DFT results

We ran ωB97M-V/SMD//B3LYP-D4 on the aqueous cleavage of the Si-O bond of SiF3-OSiF3 (a cluster model of SiO2) by HF2⁻ (3 further explicit waters, etchant at 1 mol/L, associative path) (remark: this method missed its lab check; rough, as its top isn't a saddle; a lower path may exist) and found that its ΔG‡(25 °C, largest rise from reactants or any earlier minimum) is 56.0 kJ mol⁻¹, its log10(k_Eyring/s⁻¹) per bond at 25 °C with 1 mol/L etchant is 3.0 and its log k_2 (Eyring, per bond, k_2 in M⁻¹ s⁻¹, 25 °C, infinite dilution) is 3.0.